Calculated properties

1. WO3(001) (monoclinic, clean surface), recoil ejection of O from the surface, outward normal impulse on an outermost oxygen atom bound to 1 surface tungsten atom, 1.08 nm² simulation cell at 0 K: RPBE on r²SCAN geometries (remark: not checked against measurements) vertical dissociation energy for removing a neutral oxygen atom at fixed geometry 7.54 eV
2. (101) surface of α-cristobalite SiO2 with a single-silanol density of 4.9 nm⁻², etch step (*O)ZrF3 + H2O(g) → *OH + ZrF3(OH)(g) (H2O breaking the last Zr-O back bond; once the site has reacted with 2 HF; Zr in place of the reacting Si atom; the site also has a dative bond to *OH), simulation box with 1.63 nm² in-plane area: rev-vdW-DF2//r²SCAN+rVV10 (remark: r2SCAN+rVV10 missed its lab check on barriers; in some methods the barrier is that of a needless saddle; the saddle may be that of another motion) E(TS) − E(separated reactants) 0.67 eV, reverse barrier (from the adsorbed state) 1.56 eV, ΔE_overall (maximum of later-state minus earlier-state energy, incl. desorption) 2.07 eV
3. cubic Y2O3 (Ia-3), Cl on O's site, net spin 0 μB at charge +1 and 1 μB at charge 0: HSE06 ΔQ in the one-dimensional configuration coordinate diagram (+1/0) 2.77 amu^½ Å, maximum ionic displacement between the +1 and 0 charge states 0.14 Å
4. monoclinic zirconium(IV) oxide, nitrogen–niobium defect pair (N_{O}–Nb_{Zr}), charge +1, spin 1/2, on the O site with 3 Zr at a mean 2.09 Å, about C1 symmetry, nucleus: Zr with 6 O at 2.06 to 2.25 Å and 1 N at 2.19 Å, 2.19 Å from the atom with the most spin: r²SCAN on HSE06 geometries (remark: hardly checked against measurements for such a metal; this charge is never the stable one; the isotropic part lacks core polarization; in a test radical the isotropic part was over 25% off the all-electron value) ⁹¹Zr dipolar hyperfine term T (A∥ = a_iso + 2T) -1.18 MHz
5. freestanding Ga2O3 membrane with (001) faces and 5 cation layers, taken from the β polymorph (C2/m), indices defined for lattice constants 12.2, 3.0, 5.8 Å, nothing adsorbed: r²SCAN+rVV10 (remark: not checked against measurements; the k-mesh can miss a band edge) ionization potential (IP) at the face with the higher vacuum level 8.34 eV, electron affinity (E_vac − EC), higher-E_vac face 6.61 eV
6. ferroelectric orthorhombic hafnium(IV) oxide, carbon atom occupying an oxygen lattice site (C_{O}), O site with Hf coordination number 4 and average bond distance 2.18 Å, supercell moment 0 μB for charge +2, 1 μB for charge +1, metastable atomic arrangement for charge +1: HISS (remark: it has rearranged away from the named sites; such barriers missed their lab check, and real ones can be far lower) Marcus activation energy for electron capture by the defect in charge state +2 0.05 eV
7. tetragonal (P42/nmc) ZrO2 with La on 6.25% of the cation sites, Sc on 6.25% of the cation sites and compensating vacancies on 3.12% of the O sites, stress-free, one quasi-random Zr28La2Sc2O62 cell: r²SCAN+rVV10 (remark: the tetragonal cell is distorted, and is tetragonal only on average; the cell is held, and may deform if free) average dynamical charge of La, Born (transverse) 4.28 e, average dynamical charge of Zr, Born (transverse) 5.38 e, average dynamical charge of Sc, Born (transverse) 3.94 e, average dynamical charge of O, Born (transverse) -2.70 e
8. the gas-phase ligand exchange SiH2F2 + BH3 → SiH3F + BH2F: transition-state theory with Eckart tunneling on r²SCAN-D4//ωB97X-D3(BJ) (remark: not checked against measurements) common logarithm of the high-pressure limiting rate coefficient in cm³ molecule⁻¹ s⁻¹ at 100 °C -18.7, common logarithm of the high-pressure limiting rate coefficient in cm³ molecule⁻¹ s⁻¹ at 200 °C -17.6, common logarithm of the high-pressure limiting rate coefficient in cm³ molecule⁻¹ s⁻¹ at 300 °C -16.8, common logarithm of the high-pressure limiting rate coefficient in cm³ molecule⁻¹ s⁻¹ at 400 °C -16.2
9. amorphous phase of In2O3, reaction In-O + H2 → In-H + H-O of one molecule with one In-O bond, one scissile bond of 2.11 Å picked for a low-energy TS, attacked In centre bearing 5 O, departing O bearing 4 In at 105°, 109° and 121° to the scissile bond: r²SCAN+rVV10 (remark: a learned potential made the glass) computed supercell bandgap at the Γ point prior to insertion of the molecule 1.13 eV
10. β-trisilicon tetranitride, carbon–carbon defect pair (C_{Si}–C_{Si}), N↑ − N↓ equivalent to 1 μB at q = +1 and 0 μB at q = 0, higher-lying local minimum at q = 0: DD-r²SCAN (remark: the pair isn't bound at some charges; from an extrapolated curve; such barriers missed their lab check, and real ones can be far lower) ΔEb for hole capture, q = 0 (classical, from potential energy curves along the configuration coordinate) 0.29 eV
11. activated complex for boron diffusion into the (110) face of CoAl terminated by aluminum and cobalt, between the most stable absorbed states of B at depths ≤ 2.15 Å and 2.15–4.3 Å, at 1.5 atoms/nm²: rev-vdW-DF2 maximum host-atom displacement 0.57 Å, energy penalty for host lattice deformation 2.40 eV
12. indium zinc oxide (amorphous, 1 In per 2 Zn), Zn atom (bonded to 4 O; 2.97 Å from the defect) at interstitial H (charge -1; as H on metal; nearest metals Zn at 1.8 Å, In at 2.0 Å, Zn at 2.8 Å, Zn at 3.0 Å and In at 3.0 Å): LAK on r²SCAN geometries (remark: such values missed their lab check; a learned potential made the glass; usually not the lowest form at this charge) C_Q(⁶⁷Zn) 46.2 MHz
13. TiTaN2 (I41/amd), antimony diffusion by exchange with a vacancy, ordered compound, not a random alloy, X_N–V_N pair (X = migrating atom): optB86b-vdW on r²SCAN geometries (remark: not checked against measurements; activation energies built on it missed their lab check) migration energy for three-dimensional diffusion 2.80 eV, E_saddle,max (solute hops) − E_min (solute–vacancy pair) 1.66 eV
14. molybdenite (moly disulfide) (P63/mmc), carbon–titanium defect pair (C_{S}–Ti_{Mo}), 2H polytype, at the measured lattice, charge 0, atom: C with 2 Mo at 1.99 to 2.00 Å, 1 S at 2.01 Å and 1 Ti at 2.05 Å, part of the defect: r²SCAN ground-state Bader charge of C -0.89 e
15. Si vacancy near the Al2O3/4H-SiC(0001) interface, distance 3.3 Å into the 4H-SiC layer from interface 1, 4H-SiC Si-face (0001) / Al2O3, site with 4 bonds to C: HISS (remark: one site in one model; the same calculation in HSE06 missed its lab check) effective correlation energy U_eff at charge state -2 0.41 eV, effective correlation energy U_eff at charge state -3 0.63 eV
16. hexagonal lanthanum sesquioxide, silicon–strontium defect pair (Si_{La}–Sr_{La}), charge 0, atom: O with 1 Si at 1.65 Å, 2 La at 2.62 to 2.63 Å and 1 Sr at 2.90 Å, 1.6 Å from the defect: r²SCAN ground-state Bader charge of O -1.57 e, Bader charge difference Δq of O (defective minus pristine crystal) -0.21 e
17. reactant complex of the gas-phase protolysis Pt(MeCp)(CH3)(OH)2 + H2O → Pt(MeCp)(OH)3 + CH4, total electron spin 0: PW6B95-D3(BJ)//ωB97X-D3(BJ) (remark: not checked against measurements) ΔH_298 with respect to the isolated reactants -43.6 kJ/mol
18. an extra Ir atom in porous organosilicate glass (SiCOH) with two methyl groups to three Si, charge +1, Fermi level at mid-gap, mean over cells' lowest sites: PBEsol on r²SCAN geometries (remark: not checked against measurements; the glass is a bond-switching model) E_sol (ref. bulk Ir) 4.42 eV, dissolution energy with respect to a free Ir atom -3.96 eV
19. reaction Ir(hfac)(CO)2(g) + Zn(C2H5)2(g) → Ir(s) + Zn(C2H5)(hfac)(g) + C2H4(g) + 2 CO(g) + 1/2 H2(g), hfac: hexafluoroacetylacetonate: RPBE//rev-vdW-DF2 (remark: this method missed its lab check, putting depositions too far uphill) electronic energy change of the reaction, ΔE 1.37 eV, Gibbs free energy of reaction at 200 °C and 1 bar partial pressure of each gas -0.59 eV, Gibbs free energy of reaction at 300 °C and 1 bar partial pressure of each gas -0.95 eV, Gibbs free energy of reaction at 400 °C and 1 bar partial pressure of each gas -1.31 eV
20. the reaction RuCl4* + H* → RuCl3* + HCl* on Al/Ru-terminated RuAl(110): r²SCAN+rVV10//rev-vdW-DF2 (remark: this method puts whole depositions too far uphill; the slab's lower magnetic state isn't used) energy of reaction with all species adsorbed separately 2.15 eV
21. bare Au(111), band of the umbrella of CH3 bonded to N (one mode per cell) at the reacting site after the step SiMe3(NMe2) → SiMe3* + NMe2*, 1.2 nm² cell: rev-vdW-DF2 (remark: such values missed their lab check in r2SCAN+rVV10; the real surface's full reconstruction is left out; the product may have lower forms) band position (harmonic approximation) 1367 cm^-1
22. α-aluminum(III) oxide (R-3c), carbon–calcium defect pair (C_{O}–Ca_{Al}), charge 0, spin 1/2, about C1 symmetry, nucleus: O with 4 Al at 1.85 to 1.96 Å, 2.58 Å from the atom with the most spin: DD-PBE0 on HSE06 geometries (remark: this charge is never the stable one) isotropic part of the ¹⁷O hyperfine tensor -26.3 MHz, anisotropic part b of the ¹⁷O hyperfine interaction (A∥ = a_iso + 2b) -7.10 MHz, e²qQ/h for ¹⁷O 2.50 MHz, Voronoi atomic spin population ρ 0.043 electrons
23. bare, unpassivated (111) Cu2O, surface Cu atom (bonded to O, and to C of the adsorbate; 0.6 Å below the adsorbate-free surface's top heavy atom) beside reacted Hf(MeCp)2Me(OMe) (split into C13H17HfO (on O) and CH3 (on Cu)), adsorption density 0.81 nm⁻²: r²SCAN on r²SCAN+rVV10 geometries (remark: another termination may be more stable; the surface is metastable, as it has a lower form; includes a rearrangement of the slab; other products may be lower) ground-state Bader charge of Cu 0.35 e, Bader charge of Cu with the core hole (hole charge included) 0.90 e
24. amorphous indium gallium zinc oxide with an atomic ratio of In:Ga:Zn = 4:1:1, O atom (neighbours Ga at 1.92 Å (which has 5 O), Ga at 1.95 Å (3 O), In at 2.19 Å (6 O), In at 2.28 Å (6 O); 3.08 Å from the defect) at an O vacancy with one H 3.2 Å away (charge -1; as H on metal; the missing O was bonded to 2 In, 1 Ga and 1 Zn; the metals nearest to the vacant site are Ga at 1.5 Å, In at 1.9 Å, In at 2.1 Å, Ga at 3.7 Å and In at 3.8 Å): HSE06 ΔSCF on r²SCAN geometries (remark: not checked against measurements; a learned potential made the glass; it may ionize in a larger cell; metals trap two of the electrons, and in HSE06 such forms are almost never as stable as charge +1; includes a lasting rearrangement of the glass; without the cell's charged background, about 0.2 eV higher per unit of positive charge) O 1s core-level binding energy shift relative to the O average in the defect-free film 0.70 eV